crystal, space group, functional, remark, result
Sr4P2ClBr, P2/m, HSE06, -, theoretical band gap Eg 2.24 eV
Cu2O2PbS2Sr, "P3m1, no. 156", r2SCAN+rVV10, without LO-TO splitting, top zone-centre optical mode 510 cm⁻¹